Computed values

[r2SCAN + SOC] trigonal W2MoTe4Se2 [P3m1, trigonal] (remark: The undoped crystal's own electrons and holes change the coefficient by 10 μV/K or more up to 10¹⁸ per cm³ at 300 K, up to 10¹⁹ at 600 K and up to 10²⁰ at 900 K, and the second set's often at heavier doping and lower temperature too. Those values, of which some even have their sign reversed, hang on the gap, and on giving electrons and holes the same relaxation time. r2SCAN usually makes a gap too narrow. HSE06 gives these bands a gap of 0.38 eV): thermopower of the undoped material at 300 K assuming DOS-proportional scattering = -10 μV K⁻¹
[r2SCAN + SOC] tetragonal CoPt [P4/nmm, tetragonal]: magnetocrystalline anisotropy K = -7.98 MJ/m³, magnetocrystalline anisotropy energy = -1.3 meV per magnetic atom [measured: CoPt (phase not stated): magnetic anisotropy constant = 4.9 MJ/m³ (K1)]
[r2SCAN] tetragonal HfCuGe [I4/mmm, tetragonal], Va_{Ge}^× defect, Ge-rich (remark: ends as Cu on Ge's site, 4.5 Å from a vacancy of Cu): change in net magnetic moment = 0.0 μB
[r2SCAN] hexagonal BaOsH9 [P63/mmc, hexagonal]: osmium electric field gradient (Vzz) = -2.20 ×10²¹ V/m², EFG asymmetry parameter η at the Os site = 0.00